At the r2SCAN on HSE06 geometries level, the chlorine–magnesium complex (Cl(O)–Mg(Zr)) in monoclinic zirconium(IV) oxide (charge -2, spin 1/2, on the O site with 3 Zr at a mean 2.09 Å, about C1 symmetry, nucleus: Zr with 7 O at 2.05 to 2.29 Å, 3.29 Å from the atom with the most spin) (remark: not checked against measurements) shows a ⁹¹Zr quadrupole coupling constant C_Q of -21.0 MHz.
At the DD-PBE0 on HSE06 geometries level, the gallium–hydrogen complex (Ga(Hf)–H(i)) in hafnium zirconate (Pc) (polar orthorhombic phase, Hf and Zr in alternate (001) planes, charge +1, spin 1/2, about C1 symmetry, nucleus: Zr with 7 O at 2.04 to 2.28 Å, 2.14 Å from the atom with the most spin) (remark: a lower, rearranged state exists; the sign means little, as η is near 1) shows a ⁹¹Zr quadrupole coupling constant C_Q of 14.4 MHz.